Calculated properties

In2O3 in the amorphous state, O atom (bonded to 3 In; 3.15 Å from the defect) at interstitial H (charge -1; as a hydroxyl; nearest metals In at 2.6 Å, In at 2.7 Å, In at 2.8 Å, In at 2.8 Å and In at 2.9 Å) by DFT (r2SCAN) (remark: such values missed their lab check; a learned potential made the glass; metals trap two of the electrons, and in HSE06 such forms are almost never as stable as charge +1; includes a lasting rearrangement of the glass; the sign means little, as η is near 1) => C_Q (e²qQ/h) of ¹⁷O -3.91 MHz, asymmetry parameter of the nuclear quadrupole interaction 0.90
CH2C(O)CCHC* + O* → CHC(O)CCHC* + OH* on Ir(100) by harmonic transition-state theory on RPBE//rev-vdW-DF2 (remark: a lower path, on which other bonds change too, may exist) => base-10 logarithm of the per-site forward rate constant in s⁻¹ at 200 °C and unit coverages 4.5, base-10 logarithm of the per-site forward rate constant in s⁻¹ at 300 °C and unit coverages 6.1, base-10 logarithm of the per-site forward rate constant in s⁻¹ at 400 °C and unit coverages 7.2, log10(k_rev/s⁻¹) at 300 °C, per site at unit coverages 0.6